| Crystal | Symmetry | Case | Method | Theoretical energy gap [eV] |
|---|---|---|---|---|
| Hf3S5Te | P31m | sheet, 4 layers | r2SCAN+D3(BJ) | 1.04 |
| monoclinic ordered TiTe$_{1.5}$Se$_{1.5}$ | Pm, No. 6 | - | rev-vdW-DF2 | 0.00 |
| Ru6GaGe | P-6m2 | - | HISS | 0.00 |
| Au$_2$Ga$_5$ | - | (001) slab, around 10 Å in thickness, indices relative to the ordered structure's axes, outermost Au exchanged for Ag | DFT-HSE06 | 0.00 |
| Nb2CoSi2 | C2/m | (010) surface, 7.3 Å film | SG4 | 0.00 |
| (101)-oriented B11 AgTi surface | P4/nmm, No. 129 | 5.4 Å thick layer | DFT-r2SCAN | 0.00 |
| TaMo2 | P4/mmm | (110) surface, 4.5 Å film | HISS | 0.00 |
| SnGe4S2Te3 | R3m | (11-20) surface, 4.1 Å film | DFT (LDA) | 0.92 |